DFT results

InGaZnO4 (amorphous, low density, 4.75 g/cm³), O atom (bonded to 1 In and 2 Zn; 1.58 Å from the defect) at interstitial H (charge -1; as a hydroxyl; nearest metals Ga at 2.4 Å, Zn at 2.5 Å, In at 2.5 Å, Zn at 3.0 Å and In at 3.0 Å) by HSE06 on r²SCAN geometries (remark: such values missed their lab check; a learned potential made the glass; it may ionize in a larger cell; metals trap two of the electrons, and in HSE06 such forms are almost never as stable as charge +1) => NQCC C_Q for ¹⁷O 3.93 MHz